Q: What does HSE give for PbSnTe2 [Pmmn]?
A: The computed Eg (direct) is 0.656 eV.